Computed values

| compound | system | functional | result |
|---|---|---|---|
| gaseous AsH2Cl | name: chloroarsine | ωB97M-V without VV10//ωB97X-D3(BJ) | electric dipole moment 2.00 D |
| gaseous AsMe2(OH) | - | PBE0-D3(BJ) | molecular dipole moment 0.88 D; E_HOMO -6.85 eV; calculated ΔE_HOMO-LUMO 6.57 eV; vibrational zero-point energy 229.6 kJ/mol; standard absolute molar entropy, 298 K 341 J/(mol K); harmonic vibrational frequency of the most intense IR band 1025 cm⁻¹ |
| gaseous Co(MeCp)(CO) | name: carbonyl(methylcyclopentadienyl)cobalt | ωB97M-V without VV10//ωB97X-D3(BJ) | electric dipole moment 0.67 D |
| gaseous SnH2(CO) | name: carbonyldihydridotin | ωB97M-V without VV10//ωB97X-D3(BJ) | electric dipole moment 1.22 D |
| gaseous Zn(OH)(iPr-amd) | name: (N,N'-diisopropylacetamidinato)(hydroxo)zinc | ωB97M-V without VV10//ωB97X-D3(BJ) | electric dipole moment 4.35 D |
| gaseous MoO2(OMe)2 | - | PBE0-D3(BJ) | molecular dipole moment 3.37 D; E_HOMO -8.74 eV; calculated ΔE_HOMO-LUMO 6.93 eV; vibrational zero-point energy 236.8 kJ/mol; standard absolute molar entropy, 298 K 416 J/(mol K); harmonic vibrational frequency of the most intense IR band 1125 cm⁻¹ |
| gaseous Ni(MeCp)F | name: fluoro(methylcyclopentadienyl)nickel | ωB97M-V without VV10//ωB97X-D3(BJ) | electric dipole moment 3.82 D |
| Ge + Nb system (two neutral atoms in free space) | lowest-lying state found, taken as positive with the positive pole at Nb | scalar-relativistic r2SCAN | electric dipole moment at an internuclear distance of 1.3 Å 2.32 D; electric dipole moment at an internuclear distance of 1.4 Å 2.55 D; electric dipole moment at an internuclear distance of 1.5 Å 2.69 D; electric dipole moment at an internuclear distance of 1.6 Å 0.93 D; electric dipole moment at an internuclear distance of 1.8 Å 1.58 D; electric dipole moment at an internuclear distance of 2 Å 2.24 D |
| gaseous MeCHO | name: acetaldehyde | ωB97M-V without VV10//ωB97X-D3(BJ) | electric dipole moment 2.86 D; mean static electronic polarisability 4.51 Å3 |
| gaseous [In(iBu)3]2 | - | PBE0-D3(BJ) | molecular dipole moment 0.36 D; E_HOMO -6.35 eV; calculated ΔE_HOMO-LUMO 5.57 eV; vibrational zero-point energy 1907.1 kJ/mol; standard absolute molar entropy, 298 K 992 J/(mol K); harmonic vibrational frequency of the most intense IR band 3112 cm⁻¹ |
| gaseous RhCp(CO)(SMe2) | name: carbonyl(cyclopentadienyl)(dimethyl sulfide)rhodium | ωB97M-V without VV10//ωB97X-D3(BJ) | electric dipole moment 2.85 D |
| an isolated pair of neutral V and Sb atoms | lowest electronic state found, positive if the Sb end is positive | scalar-relativistic r2SCAN | electric dipole moment at an internuclear distance of 0.25 Å 0.21 D; electric dipole moment at an internuclear distance of 0.3 Å 1.99 D; electric dipole moment at an internuclear distance of 0.35 Å 2.01 D; electric dipole moment at an internuclear distance of 0.4 Å 0.77 D; electric dipole moment at an internuclear distance of 0.45 Å -0.08 D; electric dipole moment at an internuclear distance of 0.5 Å -4.81 D |
| Be + Ti system (two neutral atoms in free space) | lowest-lying state found, taken as positive with the positive pole at Ti | scalar-relativistic r2SCAN | electric dipole moment at an internuclear distance of 0.3 Å 2.01 D; electric dipole moment at an internuclear distance of 0.35 Å 1.91 D; electric dipole moment at an internuclear distance of 0.4 Å 1.88 D; electric dipole moment at an internuclear distance of 0.45 Å 1.91 D; electric dipole moment at an internuclear distance of 0.5 Å 2.01 D; electric dipole moment at an internuclear distance of 0.6 Å 2.52 D |
| an isolated pair of neutral Ta and Ir atoms | lowest electronic state found, positive if the Ir end is positive | scalar-relativistic r2SCAN | electric dipole moment at an internuclear distance of 1.6 Å -0.99 D; electric dipole moment at an internuclear distance of 1.8 Å -1.66 D; electric dipole moment at an internuclear distance of 2 Å -2.27 D |
| Ru + Lu system (two neutral atoms in free space) | lowest-lying state found, taken as positive with the positive pole at Lu | scalar-relativistic r2SCAN | electric dipole moment at an internuclear distance of 1.4 Å 1.90 D; electric dipole moment at an internuclear distance of 1.5 Å 1.41 D; electric dipole moment at an internuclear distance of 1.6 Å 1.04 D; electric dipole moment at an internuclear distance of 1.8 Å 0.94 D; electric dipole moment at an internuclear distance of 2 Å 1.04 D |
| Cu + Ru system (two neutral atoms in free space) | lowest-lying state found, taken as positive with the positive pole at Ru | scalar-relativistic r2SCAN | electric dipole moment at an internuclear distance of 0.7 Å 3.94 D; electric dipole moment at an internuclear distance of 0.8 Å 4.15 D; electric dipole moment at an internuclear distance of 0.9 Å 4.09 D; electric dipole moment at an internuclear distance of 1 Å 3.83 D; electric dipole moment at an internuclear distance of 1.1 Å 3.48 D; electric dipole moment at an internuclear distance of 1.2 Å 3.09 D |